First-principles data

HSE06-D3(BJ)//r2SCAN+rVV10 predicts that the reaction Ga(C2H5)3(g) + H* → Ga(C2H5)2* + C2H6(g) (exchange with a surface group; the molecule's C atom bonds to the surface group's H atom, and the rest of the molecule stays on the surface) at a surface P atom on H-covered InP(001)-2×2 (one H on each dimer, 1.39 nm² cell) (remark: not checked against measurements) has an activation barrier (from the adsorbed state) of 0.95 eV, a transition-state energy (relative to the separated reactants) of -0.51 eV and a reverse barrier (from the adsorbed products) of 1.17 eV.

PBEsol ΔSCF on r2SCAN geometries gives a F_O-F_O pair in m-hafnium oxide (charge -2, on the O site with 3 Hf at 2.04 to 2.14 Å, atom: Hf with 5 O at 2.06 to 2.66 Å and 1 F at 2.25 Å, 1.8 Å from the defect) (remark: such values missed their lab check, which had only other elements; the frozen core may make Hf's shifts 10 to 20% too large) a core-level Hf 4f binding-energy shift (relative to the perfect crystal) of -1.84 eV.